{"formula": "inward diffusion of F at the Si-terminated tetragonal MoSi2(112) surface", "case": "the most weakly bound atom of an adsorbed layer of 4.8 F atoms/nm² (4 per cell), with the others left on the surface, from its most stable site on the surface to that up to 2.15 Å deep", "xc": "BEEF-vdW + harmonic transition-state theory on rescaled rev-vdW-DF2 geometries and vibrations", "remark": "not checked against measurements; the highest saddle may be that of a move along the surface; the saddle leads to a state with a displaced host atom", "log10 k (k in s⁻¹) at 200 °C": -38.8, "log10 k (k in s⁻¹) at 300 °C": -29.8, "log10 k (k in s⁻¹) at 400 °C": -23.5}